Calculations on defect chalcopyrite CdIn2Te4 (I-4) with PBEsol, with HSE06's band energies (remark: not converged) yield a hole mobility along c, where the crystal is tetragonal, trigonal or hexagonal of 91 cm²/(V s).
Calculations on Cd2SiS4 (I-4) (carriers: both) with PBEsol, with HSE06's band energies (remark: not converged) yield a hole mobility along c, where the crystal is tetragonal, trigonal or hexagonal of 0.0 cm²/(V s).